Q: What does PET-MAD-S 1.6 (machine-learned potential) give for the (11-20) surface of Ti2N [R-3m] (4.5 Å film)?
A: The surface energy is 3.0 J/m2.

Q: What does r²SCAN+rVV10 give for the (100) surface of WGe2 [I4/mmm] (6.6 Å film) (remark: doubtful: it includes the strain energy of another functional's geometry)?
A: The surface energy is 2.4 J/m2.

Q: What does PBE+D3 give for the (001) surface of barium carbonate [Pnma, No. 62] (4.4 Å film) (remark: doubtful: it includes the strain energy of another functional's geometry)?
A: The surface energy is 0.6 J/m2.

Task: estimate the r2SCAN result for the (110) surface of TiGeSi [F222] (8.4 Å film).
Answer: surface energy 2.0 J/m2

Q: What does PBEsol give for the (110) surface of L10 FeNi [P4/mmm] (7.0 Å film)?
A: The surface energy is 2.8 J/m2.

Q: What does MEAM (force field) give for the (11-20) surface of NiCu [P-6m2] (7.4 Å film)?
A: The surface energy is 1.6 J/m2.

Q: What does MACE-MPA-0 (machine-learned potential) give for the (100) surface of Ga2AlAs2Sb [I-4m2, No. 119] (8.4 Å film)?
A: The surface energy is 0.5 J/m2.

Task: estimate the MEAM (force field) result for the (001) surface of Co3Al4 [C2/m] (13.5 Å film).
Answer: surface energy 1.5 J/m2

Q: What does LDA give for the (100) surface of rutile-type silicon(IV) oxide (12.6 Å film) (remark: doubtful: it includes the strain energy of another functional's geometry)?
A: The surface energy is 1.6 J/m2.
Experiment gives SiO2 (amorphous) a mean surface energy of 0.26 J/m² (siloxane (Si-O-Si) surface).

Q: What does WC give for the (101) surface of Zr2Fe [I4/mcm] (6.3 Å film) (remark: doubtful: it includes the strain energy of another functional's geometry)?
A: The surface energy is 2.2 J/m2.

Task: estimate the PBE result for the (001) surface of magnesium metagermanate [C2/m, No. 12] (11.8 Å film).
Answer: surface energy 0.8 J/m2

Q: What does r2SCAN give for the (111) surface of fluorite-type nickel disilicide (15.6 Å film)?
A: The surface energy is 1.1 J/m2.